Computed values

Within DFT (r2SCAN), neutral interstitial oxygen in Mo$_{6}$SbS$_{8}$ (space group R$\bar{3}$, No. 148) (30-atom supercell) is found to have a density of states within about 0.4 eV of the Fermi level of 0.304 states/eV per atom.
Within DFT-PBEsol, a VAu$_{4}$(110) slab (space group I4/m, No. 87) (film thickness 4.5 Å) is found to have a mean distance to the nearest neighbour of 2.717 Å, a distance between the film's outermost nuclei of 3.350 Å and a shortest distance between two atoms of 2.705 Å.
Within DFT (LDA), the (11-20) surface of In2CS (space group R3m) (3.8 Å film) is found to have an electron affinity of 4.48 eV.
a Ga$_{2}$Al$_{2}$GeO$_{8}$(001) slab (space group C2/m, No. 12) (film thickness 22.9 Å) was studied in WC, where its electron affinity equals 5.36 eV.
Within DFT-PBEsol, O substituting for N in In2NAs (space group P3m1) (1 in 9) is found to have a substitution energy of -2.37 eV.
A substitutional indium impurity at the gallium site (next to 1 As and 3 P) in Ga$_{2}$AlP$_{2}$As (space group P3m1, No. 156) (1 out of 8) was studied in vdW-DF-C09, where its calculated widest gap near the Fermi level equals 1.437 eV and its calculated gap between filled and empty levels equals 1.437 eV.
A neutral antimony vacancy defect in BaCa$_{2}$Sb$_{2}$ (space group P$\bar{3}$m1, No. 164) (30-atom supercell) was studied in DFT-PBEsol, where its calculated gap between filled and empty levels equals 0.000 eV.
Within MACE-MPA-0 (machine-learned potential), an AuCu$_{3}$Sn$_{4}$(10$\bar{1}$0) slab (space group P$\bar{3}$m1, No. 164) (film thickness 3.6 Å) is found to have a surface energy of 0.50 J/m2.
TaNb$_{2}$Ru$_{9}$ (space group P$\bar{3}$m1, No. 164) was studied in DFT-PBEsol, where its energy of formation equals -0.14 eV/atom.
a HfPtSi(001) slab (space group Pnma, No. 62) (film thickness 11.3 Å) was studied in DFT-PBE, where its surface energy equals 2.32 J/m2.
Within DFT (LDA), HfGe3O8 (space group C2/m) is found to have a volume of 9.9 Å³/atom.
Within r²SCAN+D4, the (11-20) surface of CdZnSe2 (space group P3m1) (8.1 Å film) (remark: doubtful: it includes the strain energy of another functional's geometry) is found to have a surface energy of 0.39 J/m2.
Within DFT (LDA), a neutral ruthenium vacancy defect in C15 LaRu$_{2}$ (space group Fd$\bar{3}$m, No. 227) (24-atom simulation cell, Ru-rich chemical potentials) is found to have a defect formation energy of 1.06 eV.
Within hybrid DFT (HSE06), a substitutional sulfur impurity at the tellurium site in a sheet of gallium(II) telluride (GaTe) (1 out of 18) (remark: doubtful) is found to have an ionization energy of 5.71 eV.
The (001) surface of CaI2 (space group Pnnm) (4.5 Å film) was studied in SevenNet-0 (machine-learned potential), where its surface energy equals 0.11 J/m2.
A 2D slab of NiP$_{2}$SnSe$_{6}$ (space group C2, No. 5) (1-layer-thick film) was studied in rev-vdW-DF2 (remark: doubtful), where its work function equals 5.17 eV.